First-principles data

Q: What does HSE06 give for a (010) slab of Au8CuGe2 in C2/m (5.3 Å thick film)?
A: The work function is 4.87 eV.